At the RPBE//r2SCAN+rVV10 level, 4H-SiC(0001) terminated by one H per top-layer Si atom, after adsorption of 4.1 HF nm⁻² (surface unit cell of 0.98 nm²) (remark: a rebuilt layer, which a real surface needn't reach; on the hexagonally stacked one of this polytype's two terraces; r2SCAN+rVV10 missed its lab check on level shifts) shows a modification-induced vacuum level shift, measured against the potential deep inside the slab of 0.59 eV. At the r2SCAN on HSE06 geometries level, the vacancy–oxygen complex (V$_{B}$–O$_{N}$) in h-BN (P6$_3$/mmc) (at the measured lattice, charge -1, spin 1/2, about C2v symmetry, nucleus: N with 3 B at 1.43 to 1.47 Å, 2.47 Å from the atom with the most spin, mean of 2 alike) (remark: in a test radical the isotropic part was over 25% off the all-electron value) shows an isotropic ¹⁴N hfcc of 8.11 MHz and a ¹⁴N anisotropic hyperfine constant b (A∥ = a + 2b) of 1.32 MHz. According to r2SCAN-D4/SMD//B3LYP-D4, the process CH$_3$C(O)OOH + GeF$_2$(OH)(GeH$_3$) → CH$_3$COOH + GeF$_2$(OH)(OGeH$_3$) in the aqueous phase (1 M in pure H2O, no dissociation, no explicit solvent waters) (remark: checked against only a few measurements) has a free-energy change ΔG from reactants to products at 25 °C of -329.5 kJ/mol. According to r2SCAN+rVV10, the reaction Si-O + HBr → Si-Br + H-O of one molecule with one Si-O bond in a-SiOₓ (x = 1.75, Si$_{40}$O$_{70}$ model) (for a single 1.63 Å bond selected for its low transition-state energy, attacked Si coordinated by 3 O and 1 Si, leaving O by 2 Si, Si–O–Si angle 129°) (remark: the glass is a bond-switching model) has a ΔZPE of the pre-reaction complex (vs. free molecule + bare glass) of 0.04 eV and a zero-point contribution to the energy of reaction (referenced to the isolated molecule and pristine glass) of 0.14 eV. At the GGA-PBEsol level, the band of the antisymmetric deformation of CH3 bonded to Si (2 modes per cell) at the reacting site before the step Cl* + SiMe3* → SiMe3Cl (earlier: SiMe3Cl dissociates at its bond to Cl) on clean Mo(110) surface (1.1 nm² supercell) (remark: such values missed their lab check in r2SCAN+rVV10) shows a mean harmonic wavenumber weighted by IR intensity of 1370 cm-1. At the r2SCAN+rVV10 level, Ru_4 cluster on 1L-MoTe$_2$ (unreacted with the surface) (remark: this method missed its lab check; rests on an intact structure that is metastable against reacting with the surface; the flat form isn't level) shows an E(heaped or upright) − E(flat-lying) of -0.25 eV. According to r²SCAN, interstitial Ag in rutile SnO2 (P42/mnm) (in the lowest form on its migration path) (remark: not checked against measurements) has a min eig(P$_{ij}$), elastic dipole tensor, q = +1, E$_F$ − E$_{VBM}$ = 0 (positive for expansion) of 12.8 eV, a P$_2$ (principal elastic dipole components ordered P$_1$ ≤ P$_2$ ≤ P$_3$, positive = expansive), q = +1, E$_F$ = E$_{VBM}$ of 17.6 eV and a most positive principal value of the elastic dipole tensor for charge state +1, Fermi level pinned at the VBM (positive for an expansive defect) of 17.6 eV. According to RPBE ΔSCF on r2SCAN+rVV10 geometries, a C atom (bonded to H and 2 C; one of 4 alike) of adsorbed MgCp2 (with a ligand detached from its metal) on NiAl(110) (clean surface) (adsorbed at a surface density of 1.08 × 10¹⁴ per cm²) (remark: not checked against measurements; partly dissociated, with a bond stretched by over 18%) has a core-level C 1s binding-energy shift (relative to C bonded to H, 2 C and Mg in gaseous MgCp2, after adding the adsorbate-free surface's work function) of -1.39 eV.